{"compound": "2H-metallic silver", "method": "DFT-LDA", "electronic DOS in a window of about ±0.2 eV centered on the Fermi energy [states/eV per atom]": 0.285, "Fermi velocity averaged over the Fermi surface [10⁵ m/s]": 13.40, "isotropically averaged Drude plasma energy [eV]": 8.890, "Drude ħω_p (ab-plane component) [eV]": 8.914, "free-carrier plasma energy in the c direction [eV]": 8.842, "directionally averaged resistivity–mean free path product [10⁻¹⁶ Ω m²]": 8.618, "experimental value": "Ag (Fm-3m): plasma energy 9.17 eV (Drude fit to measured dielectric function), plasma energy 9.2 eV (Drude fit with constant interband permittivity), plasma energy 9.1 eV (300 K, infrared Drude fit)"}
{"compound": "rhombohedral V2O3 (divanadium trioxide)", "space_group": "R-3m", "method": "DFT (PBE)", "electronic DOS in a window of about ±0.2 eV centered on the Fermi energy [states/eV per atom]": 0.465}
{"compound": "Sn3SSe2", "space_group": "P-3m1", "method": "DFT (PBEsol)", "electronic DOS in a window of about ±0.2 eV centered on the Fermi energy [states/eV per atom]": 0.430}
{"compound": "hexagonal VN (vanadium(III) nitride)", "space_group": "P63/mmc", "method": "DFT (PBE)", "electronic DOS in a window of about ±0.2 eV centered on the Fermi energy [states/eV per atom]": 0.503, "Fermi velocity averaged over the Fermi surface [10⁵ m/s]": 2.718}
{"compound": "IrAgCu2", "space_group": "P2/m", "system": "on the lattice of NiAgCu2", "method": "DFT (PBE)", "electronic DOS in a window of about ±0.2 eV centered on the Fermi energy [states/eV per atom]": 0.647, "Fermi velocity averaged over the Fermi surface [10⁵ m/s]": 4.542}
{"compound": "monoclinic CGe2Pb2", "space_group": "Cm", "method": "RPBE", "remark": "doubtful", "electronic DOS in a window of about ±0.2 eV centered on the Fermi energy [states/eV per atom]": 0.247}
{"compound": "orthorhombic MoW2", "space_group": "Fmmm", "system": "under uniaxial strain of -3% in the [100] direction", "method": "DFT (PBE)", "electronic DOS in a window of about ±0.2 eV centered on the Fermi energy [states/eV per atom]": 0.535, "strain energy Es [meV per atom]": 18.96, "applied uniaxial stress (σ > 0 for tension) [GPa]": -12.66}
{"compound": "tetragonal As2Cu3Pt", "space_group": "P-4m2", "method": "DFT-LDA", "electronic DOS in a window of about ±0.2 eV centered on the Fermi energy [states/eV per atom]": 0.377}